Calculated properties

| Formula | Symmetry | Method | R(450 nm) [%] | R(550 nm) [%] | R(633 nm) [%] | R(650 nm) [%] |
|---|---|---|---|---|---|---|
| Ba3Ga2 | C2/c | r2SCAN meta-GGA | 44 | 47 | 49 | 49 |